Simulation summary

Compound	Method	Remark	Result
bilayer with InOCl on top of CdI2	r²SCAN+rVV10 with HSE06 band edges	this method failed a lab check: barrier for holes	Ev(CdI2) - Ev(InOCl) 2.08 eV
film of orthorhombic WP2 (010) on tetragonal MgH2 (100), coincidence cell 2	r²SCAN+rVV10	this method failed a lab check: work of separation	work of separation W_sep 1.46 J/m2